DFT results

HSE06 predicts that MgZn6Se5Te2 [R3m] (-0.8% biaxial strain in the (0001) plane) has a calculated band gap E_g of 1.23 eV.
TM gives ZnRhCl6 [R-3] a calculated band gap E_g of 0.00 eV.